Computed values

Within DFT (PBEsol), Mn3CoPtNi5 (space group Pm) is found to have a calculated density of 10.22 g/cm^3, an avg. NN distance rNN of 2.472 Å, a unit-cell edge length a of 6.187 Å, a cell parameter along the b axis of 2.601 Å, a unit-cell edge length c of 7.414 Å and an angle between the a and c axes of the conventional cell of 104.1 degrees.

fergusonite LuNbO4 (space group C2/c) (+2% [010] uniaxial strain, lateral dimensions fixed) was studied in HSE06+BSE (remark: doubtful), where its EB of the lowest-lying direct exciton equals 0.837 eV and its refractive index at 589 nm including excitonic effects equals 2.227.